Computed values

We ran rev-vdW-DF2//r2SCAN+rVV10 on the reaction O-H* + Zr(NEtMe)4 → O-Zr(NEtMe)3* + HNEtMe (first ligand exchange) on m-ZrO₂(001) surface hydroxylated with 7.5 bridge-bonded OH per nm² (1.07 nm² surface cell) (remark: not checked against measurements) and found that its adsorption energy prior to reaction, negative for binding is -1.83 eV, its net reaction energy including product desorption, from separated reactants to separated products is -1.26 eV, its energy of reaction from isolated reactants to isolated products, at the best site identified is -2.34 eV, its reaction energy from separated reactants to adsorbed products, before desorption is -2.11 eV and its ΔE_des of the gaseous product is 0.85 eV. We ran scalar-relativistic r2SCAN on an isolated pair of neutral Tc and Hg atoms (lowest electronic state found, positive if the Hg end is positive) and found that its dipole moment at a separation of 0.9 Å is -0.19 D, its dipole moment at a separation of 1 Å is -0.12 D, its dipole moment at a separation of 1.1 Å is -0.34 D, its dipole moment at a separation of 1.2 Å is -0.77 D, its dipole moment at a separation of 1.3 Å is -0.87 D and its dipole moment at a separation of 1.4 Å is -0.35 D. When gaseous GaMe(CF3) (name: methyl(trifluoromethyl)gallium) is calculated with binary-encounter-Bethe (BEB) theory on Hartree-Fock orbitals with an ωB97M-V threshold (remark: not checked against measurements), the total electron impact ionisation cross-section at 10 eV is 0.222 Å², the total electron impact ionisation cross-section at 12 eV is 0.486 Å², the total electron impact ionisation cross-section at 15 eV is 0.998 Å², the total electron impact ionisation cross-section at 20 eV is 2.46 Å², the total electron impact ionisation cross-section at 30 eV is 5.39 Å² and the total electron impact ionisation cross-section at 50 eV is 8.44 Å². We ran scalar-relativistic PBE0 on a free pair of neutral palladium and tin atoms (lowest-lying state found, measured from the free-atom dissociation limit) (remark: not checked against measurements) and found that its interatomic potential at 1.4 Å is 43.95 eV, its interatomic potential at 1.5 Å is 27.22 eV, its interatomic potential at 1.6 Å is 16.30 eV, its interatomic potential at 1.8 Å is 4.510 eV, its interatomic potential at 2 Å is -0.240 eV and its interatomic potential at 2.2 Å is -1.906 eV. When an O vacancy (charge +1; the missing O was bonded to 1 In, 1 Ga and 1 Zn; nearest metals Ga at 1.8 Å, Zn at 1.9 Å, In at 2.4 Å, Zn at 3.3 Å and Zn at 3.4 Å) in a-InGaZnO (In:Ga:Zn = 2:1:2) is calculated with LAK on r2SCAN geometries (remark: not checked against measurements; a learned potential made the glass; this form is never the stable one in HSE06), the In, Ga and H hyperfine-induced ESR width (SD of the full spectrum about its centre) is 29.3 mT, the overall ESR hyperfine broadening from In, Ga and H nuclei (standard deviation σ, single dominant nucleus excluded) is 6.9 mT and the spin-density participation ratio normalised to a cell of about 160 atoms is 0.060. When Hf_Si in ordered Ge₀.₂₅Si₀.₇₅ (P-4m2) (at the 2g position of the ordered alloy, a site surrounded by 2 Si and 2 Ge atoms at 2.38 Å on average, with chemical potentials set to their elemental values) is calculated with HSE06 hybrid DFT (remark: a hybrid suits this metal reservoir poorly; not checked against measurements), the ΔH_f (E_F = E_VBM + E_g/2) is 2.30 eV, the preferred defect charge q with the electron chemical potential at mid-gap is 0.00 e and the charge-state 0 formation energy (E_F at the VB maximum) is 2.30 eV. We ran HSE06 on r2SCAN geometries on an O atom (bonded to 4 Zn at 1.93 to 2.27 Å) in amorphous Ga-Zn mixed oxide with a molar Ga-to-Zn ratio of 1:2 (quenched structure 1, no defects) (remark: such values missed their lab check; a learned potential made the glass) and found that its ¹⁷O quadrupolar coupling constant C_Q is 5.24 MHz. We ran r2SCAN+rVV10 on free-standing monolayer 1H-WS2 with a vacancy of one W and three of its S neighbours (cut from the upper face) (sheet supercell, N_atoms = 77) and found that its highest filled level relative to the vacuum (upper face) is -5.67 eV and its lowest empty level relative to the vacuum (upper face) is -4.69 eV. When the scission of the B–O bond in the borosilicate glass model cluster B(OH)₂-OSi(OH)₃ by aqueous H₂F₃⁻ (1 M etchant, 3 more waters treated explicitly, associative channel) is calculated with LC-ωPBE-D3(BJ)/SMD//B3LYP-D4 (remark: this method missed its lab check; the change with temperature is unreliable), the log10 k (Eyring, per bond, k in s⁻¹, 80 °C, 1 M etchant) is 4.8. When AlH₂(N(CH₃)₂) adsorbed on Al/Co-terminated CoAl(110) is calculated with detailed balance with unit sticking on r2SCAN+rVV10//rev-vdW-DF2 (remark: the same calculation in rev-vdW-DF2 missed its lab check on binding energies; the slab's lower magnetic state isn't used), the log₁₀ of the desorption rate coefficient in s⁻¹ at 200 °C is -26.7, the log₁₀ of the desorption rate coefficient in s⁻¹ at 300 °C is -19.3 and the log₁₀ of the desorption rate coefficient in s⁻¹ at 400 °C is -14.1. When a C atom (bonded to H, O and 2 C; one of 3 alike) of gaseous triisopropoxoaluminium (Al(OiPr)3) (free gas-phase molecule) is calculated with r2SCAN ΔSCF on r2SCAN+rVV10 geometries (remark: its lab check passed, but lacked some of these elements), the C 1s core ionization energy (vacuum-level reference, calibrated using one measured peak) is 291.92 eV, the E_B(C 1s) − E_B(C 1s of C bonded to 4 H in gas-phase CH₄) is 1.08 eV, the ΔBE_initial(C 1s) vs. C bonded to 4 H in CH₄(g) is 1.97 eV and the final-state contribution to the C 1s core-level shift relative to C bonded to 4 H in gas-phase CH₄ is -0.89 eV. When the reaction O-H* + HfCp(NMe2)3 → O-Hf(C5H5)(NMe2)2* + HNMe2 (HfCp(NMe2)3 = (cyclopentadienyl)tris(dimethylamido)hafnium) at a full inhibitor layer of butylphosphonic acid (bound by BuPO3H2 + OH* → PC4H10O3* + H2O; 3.4 per nm²), less one molecule per cell, on amorphous SiO₂ film surface with an areal OH density of 4.1/nm² (1.45 nm² surface unit cell, gas-phase pressure of 10 Pa) is calculated with transition-state theory on r2SCAN+rVV10 (remark: not checked against measurements; a spectator ligand has slipped on or left its metal; one patch of a glass that a learned potential made; the slab has a lower form; with estimated vibrations), the log10 of the prefactor of the reaction from the adsorbed state in s⁻¹ at 250 °C is 10.2 and the log10 of the rate constant from the adsorbed state in s⁻¹ at 250 °C is -1.6.